Within r2SCAN+rVV10, La$_3$Sb$_2$S [P$\bar{3}$m1, trigonal] is found to have a C$_{11}$ of 110 GPa, a C$_{12}$ of 35.0 GPa, a C$_{13}$ of 49.5 GPa, a C$_{33}$ of 93.5 GPa, a C$_{44}$ of 54.9 GPa and a C$_{14}$ of 20.5 GPa.
Within r2SCAN+U+rVV10, cesium hexabromotungstate(IV) [Fm-3m] is found to have a C$_{11}$ of 20.1 GPa, a C$_{12}$ of 13.3 GPa and a C$_{44}$ of 11.4 GPa.